Simulation summary

| Formula | Space group | System | Method | Typical d$_{NN}$(Os–Os) [angstrom] | Typical interatomic distance from osmium to the closest silicon atom [angstrom] | Typical d$_{NN}$(Si–Si) [angstrom] |
|---|---|---|---|---|---|---|
| OsSi | Pm-3m | randomly placed Os vacancies, 6.1 per 100 lattice sites, or 12% of the Os sites | PBEsol | 2.91 | 2.48 | 2.80 |